Computed values

HSE06 gives the (10-10) surface of Pt2PdTe6 (space group P-31m) (12.1 Å film) a density of states within about 0.2 eV of the Fermi level of 0.364 states/eV per atom. PBEsol predicts that InPt4(100) (space group I4/m) (12.5 Å film) has a density of states within about 0.2 eV of the Fermi level of 0.900 states/eV per atom. rVV10 gives AsP (space group P21/m) a density of states within about 0.2 eV of the Fermi level of 0.153 states/eV per atom and a mean Fermi velocity of 5.404 10⁵ m/s. HISS predicts that the (110) surface of Fe2CoPtNi2 (space group P4mm) (5.5 Å film) has a density of states within about 0.2 eV of the Fermi level of 0.223 states/eV per atom and a largest spin moment on one atom of 3.373 μB. HSE06 gives AsNiSc2 (space group Amm2) a density of states within about 0.2 eV of the Fermi level of 0.363 states/eV per atom and a mean Fermi velocity of 4.154 10⁵ m/s. HSE06 predicts that Ir3Zn2 (space group R-3m) has a density of states within about 0.2 eV of the Fermi level of 0.294 states/eV per atom. LDA gives a slab model of the (001) surface of CuPt2 (about 11 Å thick) a density of states within about 0.2 eV of the Fermi level of 1.445 states/eV per atom. r²SCAN+rVV10 predicts that a two-dimensional crystal of Co2NiTe6 (space group P-31m) (1 layer) (remark: doubtful: the k-mesh, or the interpolation on it, may be too coarse) has a density of states within about 0.2 eV of the Fermi level of 0.369 states/eV per atom. PBEsol gives Ca3In4Mg (space group P4/mmm) a density of states within about 0.2 eV of the Fermi level of 0.371 states/eV per atom. PBEsol predicts that AuIn2 (space group Fm-3m) has a density of states within about 0.2 eV of the Fermi level of 0.347 states/eV per atom and a mean Fermi velocity of 11.40 10⁵ m/s. HSE06 predicts that Au2Cu(001) (space group I4/mmm) (11.4 Å film) (remark: doubtful) has a density of states within about 0.2 eV of the Fermi level of 0.264 states/eV per atom. vdW-DF2 predicts that a (110) film of AuAg8 (about 12 Å thick ({100} on the underlying cubic axes), with In for the outermost Ag) has a density of states within about 0.2 eV of the Fermi level of 0.364 states/eV per atom. r²SCAN+rVV10 gives PSr2(11-20) (space group R-3m) (6.7 Å film) a density of states within about 0.2 eV of the Fermi level of 0.574 states/eV per atom. OFR2 gives a slab model of the (010) surface of GaNi2P (about 8 Å thick (on the ordered crystal's own axes), with Sb for the outermost P) a density of states within about 0.2 eV of the Fermi level of 0.436 states/eV per atom. HSEsol gives HfMn4P2(001) (space group P42/mnm) (9.0 Å film) a density of states within about 0.2 eV of the Fermi level of 0.431 states/eV per atom. r²SCAN gives Al2FeRu (space group Fm-3m) a density of states within about 0.2 eV of the Fermi level of 1.082 states/eV per atom, a mean Fermi velocity of 2.927 10⁵ m/s, a spin polarisation near the Fermi level of -81.70 % and a largest spin moment on one atom of 1.582 μB. TASK gives the (100) surface of HfRhNiZn (space group I-4m2) (8.1 Å film) a density of states within about 0.2 eV of the Fermi level of 0.530 states/eV per atom. PBEsol gives CrMoV2(110) (space group P4/mmm) (4.2 Å film) a density of states within about 0.2 eV of the Fermi level of 1.369 states/eV per atom. r²SCAN gives the (10-10) surface of ScMnGe (space group P-62m) (11.3 Å film) a density of states within about 0.2 eV of the Fermi level of 0.631 states/eV per atom, a spin polarisation near the Fermi level of -41.38 % and a largest spin moment on one atom of 4.106 μB. r²SCAN+SOC predicts that LaMgRhSi2(100) (space group I-4m2) (6.2 Å film) has a density of states within about 0.2 eV of the Fermi level of 0.574 states/eV per atom. r²SCAN predicts that Co2Ni2Pd3(11-20) (space group R3m) (5.2 Å film) has a density of states within about 0.2 eV of the Fermi level of 0.776 states/eV per atom, a spin polarisation near the Fermi level of -58.27 % and a largest spin moment on one atom of 2.256 μB. HSE06 predicts that the (100) surface of Mo3CoNi2Si3 (space group Imm2) (5.5 Å film) has a density of states within about 0.2 eV of the Fermi level of 0.561 states/eV per atom. r²SCAN gives the (110) surface of V4CrMn (space group P4/mmm) (6.1 Å film) a density of states within about 0.2 eV of the Fermi level of 1.329 states/eV per atom. LDA gives MoTa2(110) (space group I4/mmm) (6.8 Å film) a density of states within about 0.2 eV of the Fermi level of 1.079 states/eV per atom. MS-B86bl predicts that Ag3BiTe4(010) (space group Pmn21) (15.5 Å film) has a density of states within about 0.2 eV of the Fermi level of 0.521 states/eV per atom. r²SCAN+rVV10 gives Fe6Ge4Zr(0001) (space group R-3m) (19.7 Å film) (remark: not the ground state) a density of states within about 0.2 eV of the Fermi level of 0.458 states/eV per atom, a spin polarisation near the Fermi level of -24.16 % and a largest spin moment on one atom of 2.939 μB. r²SCAN predicts that BaGeIr(100) (space group P4/nmm) (6.3 Å film) has a density of states within about 0.2 eV of the Fermi level of 0.438 states/eV per atom. HSE03 gives La4NiPd(101) (space group P4/mcc) (9.5 Å film) a density of states within about 0.2 eV of the Fermi level of 1.032 states/eV per atom. AM05 gives the (110) surface of La2AsTe (space group P4/mmm) (12.5 Å film) (remark: doubtful) a density of states within about 0.2 eV of the Fermi level of 0.377 states/eV per atom. PBEsol predicts that B2CoFe2Pt(110) (space group Fmm2) (7.4 Å film) has a density of states within about 0.2 eV of the Fermi level of 0.735 states/eV per atom, a spin polarisation near the Fermi level of -42.38 % and a largest spin moment on one atom of 2.701 μB. HSE06 predicts that Bi3Se3Te(010) (space group P21/m) (10.1 Å film) has a density of states within about 0.2 eV of the Fermi level of 0.248 states/eV per atom. PBEsol gives the (010) surface of Pt3Ni2Al (space group Cmmm) (5.8 Å film) a density of states within about 0.2 eV of the Fermi level of 1.247 states/eV per atom, a spin polarisation near the Fermi level of -46.44 % and a largest spin moment on one atom of 0.690 μB.